| compound | case | method | remark | relative energy (references: bulk monoclinic P21/c and free H2O, 0 K) [meV per cation] | bulk energy of the parent phase with respect to monoclinic P21/c bulk [meV per cation] |
|---|---|---|---|---|---|
| Pca2_1 ZrO2 (100) slab in vacuum (6 cation layers) | P ∥ c, 4 H2O(ads) per face, 26 Å² cell | PBEsol on r2SCAN+rVV10 geometries | not checked against measurements | -233.8 | 52.3 |